DFT results

* InAl3P4 (P-43m, no. 215): PET-OMAD-S (machine-learned potential) ΔH_mix relative to InP (F-43m) and AlP (F-43m) 9.761 meV atom⁻¹
* InAlP2 (P-4m2, no. 115): MS2 (remark: doubtful: it includes the strain energy of another functional's geometry) ΔH_mix relative to InP (F-43m) and AlP (F-43m) 14.49 meV atom⁻¹